{"compound": "wz-AlN:Sr,Sn with 25% Sr and 25% Sn as percentages of all cation sites", "system": "zero pressure, one Al₂₄Sr₁₂Sn₁₂N₄₈ SQS", "method": "r2SCAN+rVV10", "remark": "the gap is narrow, which makes responses unsure", "effective polar phonon frequency (perpendicular to c) [cm-1]": 452, "effective polar phonon frequency (along c) [cm-1]": 411}
{"compound": "O vacancy near the interface of amorphous HfO₂ on single-layer MoS₂", "system": "6.1 Å into the amorphous HfO2 from interface 1, total charge +2, reaction: H in the O vacancy + H on a nearby anion → the vacancy + H2", "method": "HSE06+D3(BJ)", "remark": "one path at one site in one model; the reactants have a lower arrangement; not checked against measurements", "forward barrier [eV]": 0.40}
{"compound": "O-covered W(110) (0.50 ML, threefold sites, 2×1)", "system": "surface W atom (bonded to 2 O and 10 W, and to C of the adsorbate; 1.1 Å below the adsorbate-free surface's top heavy atom) beside the adsorbed product of the step AlMe3 → AlMe2* + Me*, adsorbate coverage of 0.88 per nm²", "method": "RPBE ΔSCF on r2SCAN+rVV10 geometries", "remark": "its lab check passed, but had no case like this; the product may have lower forms", "core-level W 4f7/2 binding energy (from the Fermi level, calibrated to one measured line) [eV]": 31.82, "core-level W 4f7/2 binding-energy shift (relative to the substrate's own line) [eV]": 0.43}
{"compound": "wurtzite AlN", "system": "vanadium substituting for Al, net magnetization 0 μB (q = +2), 1 μB (q = +1)", "method": "DD-r2SCAN", "remark": "such values missed their lab check", "vertical emission energy if radiative (electron capture at charge +2) [eV]": 4.16, "vertical photoionization energy (electron release from charge +1) [eV]": 5.83, "vertical emission energy if radiative (hole capture at charge +1) [eV]": 0.82, "vertical photoionization energy (hole release from charge +2) [eV]": 2.49}
{"compound": "gas-phase ion-pair formation e⁻ + TiCl₄(thf) → TiCl₃(thf)⁺ + Cl⁻ + e⁻", "system": "thf: tetrahydrofuran", "method": "ωB97M-V//ωB97X-D3(BJ)", "remark": "not checked against measurements", "thermochemical threshold energy at 0 K [eV]": 6.49}
{"compound": "dissociation of adsorbed Si₃H₈ into adsorbed SiH₃SiH₂ and SiH₃ on the Si-terminated (111) surface of C54 TiSi₂ carrying 15.4 F atoms per nm²", "system": "1.36 nm² of surface per periodic cell", "method": "rev-vdW-DF2", "remark": "this method missed its lab check on clean surfaces' barriers; the layer has a lower arrangement that the search missed; the surface itself rearranges; counts from the reactant's rearranged layer; the top may be too high, as its layer is in a higher form than the reactant's; may include a further rebuilding of the surface; only an estimate, as no saddle converged; it binds differently on the clean surface", "energy of the transition state less that on the clean surface, both relative to the gas [eV]": 2.99}
{"compound": "gaseous InFBr", "system": "name: bromofluoroindium", "method": "binary-encounter-Bethe (BEB) theory on G0W0 levels//ωB97X-D3(BJ)", "remark": "this method missed its lab check", "peak total electron-impact ionization cross section [Å²]": 9.43}
{"compound": "h-BN", "space_group": "P6₃/mmc", "system": "Be_B-Be_B associate, at the measured lattice, charge -1, spin 1/2, about C2 symmetry, nucleus: B with 3 N at 1.41 to 1.47 Å, 3.86 Å from the atom with the most spin, mean of 2 alike", "method": "r2SCAN on HSE06 geometries", "quadrupole coupling eQVzz/h of ¹¹B [MHz]": 3.71, "net spin on the atom (in its Voronoi cell) [electrons]": 0.004}
{"compound": "the reaction CH3OH* → CH3O* + H* on Mo(321) precovered with 2.7 CH2CHCH2 per nm²", "system": "1.11 nm² cell", "method": "optB88-vdW//rev-vdW-DF2", "remark": "not checked against measurements; the layer rearranges into a higher form than its reference, and a lower one may exist", "reaction energy (each species adsorbed separately) [eV]": -1.70}
{"compound": "shorted Hf₀.₅Zr₀.₅O₂-based FeCAP (Pca21 phase, (111) orientation) with Rh(111) electrodes", "system": "6 cation planes thick, ordered alloy, fcc Rh strained to fit the film, abrupt single-domain model, polarization counted from cubic fluorite, with 1/2 O removed and 1/2 F added for each outermost cation at its top interface, at the top electrode", "method": "PBEsol with a finer k-mesh on r2SCAN+rVV10 geometries", "remark": "the same calculation in r2SCAN+rVV10 missed its lab check; includes any change in the interface's bonding", "change in the electron barrier on polarization switching (pointing away from the electrode minus toward it) [eV]": -0.22}
{"compound": "non-crystalline As₂Se₃", "system": "one triplet O2 molecule, guest stationary in the most stable position of one cell, its centre 3.28 Å from the nearest atom of the empty glass, nearest guest–host pair O–Se at 3.31 Å", "method": "r2SCAN+rVV10", "remark": "a learned potential made the glass; the search can miss sites where the gas takes an electron or reacts", "harmonic wavenumber of the guest with the glass held still (highest mode) [cm-1]": 1600, "harmonic wavenumber of the guest with the glass held still (2nd highest mode) [cm-1]": 100, "harmonic wavenumber of the guest with the glass held still (3rd highest mode) [cm-1]": 90, "harmonic wavenumber of the guest with the glass held still (4th highest mode) [cm-1]": 60, "harmonic wavenumber of the guest with the glass held still (5th highest mode) [cm-1]": 50, "harmonic wavenumber of the guest with the glass held still (6th highest mode) [cm-1]": 30}
{"compound": "polar orthorhombic (Pca21) HfO₂ with Ho on 12.5% of the cation sites and compensating vacancies on 3.12% of the O sites", "system": "zero stress, single Hf₂₈Ho₄O₆₂ SQS, single domain, axis 1 ∥ long axis, axis 3 ∥ P (fluorite reference)", "method": "r2SCAN+rVV10", "clamped-ion piezoelectric constant e33 [C/m²]": 0.50, "internal-strain part of the piezoelectric constant e33 [C/m²]": -1.22, "clamped-ion elastic constant C33 [GPa]": 434}
{"compound": "TiB₂", "space_group": "P6/mmm", "system": "Re_Ti defect, rich limits from the elemental reference phases or the onset of spontaneous vacancy formation, neglecting secondary compound phases", "method": "r2SCAN", "remark": "not checked against measurements; may not be converged with the cell's size", "solution energy (Ti-rich, Re from bulk Re) [eV]": 3.31, "solution energy (B-rich, Re from bulk Re) [eV]": -0.06}
{"compound": "hydroxylated (1̄11) face of monoclinic-phase HfO₂ with singly coordinated OH at 2.3 nm⁻² and bridging OH at 2.3 nm⁻²", "system": "band of the O-H stretch of hydrogen-bonded OH bonded to two Hf (one mode per cell) at the reacting site after the step O-H* + RuCp2 → O-Ru(C5H5)* + CpH, cell covering 1.3 square nanometres", "method": "PBEsol", "remark": "such values missed their lab check in r2SCAN+rVV10; the product may have lower forms", "harmonic wavenumber [cm-1]": 2829}
{"compound": "Ge(100)-(2×1), OH + H on every dimer, non-alternating (all OH on the same side of the dimer row)", "system": "reaction O-H* + MgCp2 → O-Mg(C5H5)* + CpH (first ligand exchange), cell cross-section 1.28 nm² parallel to the surface", "method": "HSE06-D3(BJ)//r2SCAN+rVV10", "remark": "r2SCAN+rVV10 missed its lab check on barriers; a higher saddle may lie on the way", "activation barrier (from the adsorbed state) [eV]": 0.53, "transition-state energy (relative to the separated reactants) [eV]": -0.62, "reverse barrier (from the adsorbed products) [eV]": 0.36, "overall barrier (largest rise from any state to a later one, desorption included) [eV]": 0.53}
{"compound": "the reaction AlI3* → AlI2* + I* on Al-terminated Al3Ta(110) precovered with 17.9 Ta per nm²", "system": "1.4 nm² cell", "method": "RPBE//rev-vdW-DF2", "remark": "an adsorbed state may be short-lived; it may split as it lands; further bonds break past the saddle", "activation barrier from the adsorbed reactant [eV]": 0.06}